DFT results

Calculations on a surface Rh atom (bonded to 9 Rh, and to O of the adsorbate; 0.1 Å above the adsorbate-free surface's top heavy atom) beside intact adsorbed acetic acid on adsorbate-free Rh (111) facet (coverage 1.01 per nm²) with r2SCAN+rVV10 yield a smallest bond length d(Rh–Rh) of 2.70 angstrom, a longest Rh–Rh bond of 2.72 angstrom and a r(Rh_surf–O_ads) of 2.12 angstrom.